1. NaFePO4 (Pnma): r2SCAN+U largest spin moment within a sphere 3.40 μB, best other order less best altermagnet -4.4 meV per magnetic atom